We ran EAM (force field) on Ti5Cu (Cmmm, orthorhombic) and found that its V/N is 16.9 Å^3/atom. When AgHg2InSe2S2 (Fmm2) is calculated with PET-MAD-S 1.6 (machine-learned potential), the V/N is 27.0 Å^3/atom. We ran rigid-ion Morse (force field) on SrCa5O6 (C2/m, monoclinic) and found that its V/N is 14.1 Å^3/atom. When K2TlBr3 (Immm, orthorhombic) is calculated with DFT (PBEsol), the V/N is 35.1 Å^3/atom. We ran r2SCAN+D3(BJ)-ATM+SOC on MgZr2Sn (I4/mmm, tetragonal) and found that its V/N is 21.4 Å^3/atom. When CdCoO2 (P4/mmm) is calculated with DFT (PBEsol), the V/N is 11.3 Å^3/atom. When YHf2Zr3N6 (C2/m) is calculated with r2SCAN meta-GGA, the V/N is 12.3 Å^3/atom. We ran DFT (PBEsol) on SrSn2Se3 (P-3m1, trigonal) and found that its V/N is 27.9 Å^3/atom.